When the second intermediate in the aqueous cleavage of the W-O bond of WO2(OH)-OWO2OH (a cluster model of WO3) by HF2⁻ (1 further explicit water, etchant at 1 mol/L, a path on which the metal first binds the new group; at this point: with the bond whole and a new group other than water on the metal) is calculated with ωB97M-V/SMD//B3LYP-D4, the WBI(W–O_leaving) is 0.67, the IAO partial charge of the central W is 2.12 e and the IAO partial charge of the leaving oxygen atom is -0.82 e.
When the second transition state in the aqueous cleavage of the W-O bond of WO2(OH)-OWO2OH (a cluster model of WO3) by F⁻ (no further explicit waters, etchant at 1 mol/L, a path on which the metal first binds the new group; at this point: W-O breaks and H transfer) is calculated with ωB97M-V/SMD//B3LYP-D4, the WBI(W–O_leaving) is 0.11, the IAO partial charge of the central W is 2.12 e and the IAO partial charge of the leaving oxygen atom is -0.77 e.